{"formula": "monoclinic ZrO2(010) between TiN(001) electrodes with 5.5 more O per nm²", "case": "Zr atom (bonded to 6 O at 2.02 to 2.27 Å and 1 Cl at 2.57 Å; bonded to the added Cl; 3.5 Å into the monoclinic ZrO2(010) from the electrode's outer plane) at interstitial Cl (2.3 Å into the monoclinic ZrO2(010) from the electrode's outer plane) in a stack", "xc": "LAK ΔSCF on r2SCAN geometries", "remark": "atoms' shifts narrowly missed their lab check; one small model of the interface; a final state screened by an electron from the metal, up to 1 eV under the poorly screened one; the oxide's binding energies are probably too high", "Zr 3d binding energy relative to gas-phase ZrF4 (solid referenced to the Fermi level, gas to the vacuum level) [eV]": -9.32}